Formula & System & Functional & Remark & Thermodynamically stable charge state for E$_{F}$ at the GaN valence band maximum [e] & Stable defect charge state at E$_{F}$ = E$_{C}$ of GaN [e] \\
\hline
Ga vacancy with added 2 H near the interface of SiO2 on the polar faces of GaN & 3.3 Å into the GaN from interface 1, the Ga face, (0001), of GaN against SiO2 & HISS & one site in one model; shallow levels aren't counted; a broken-symmetry spin state & 1 & -1 \\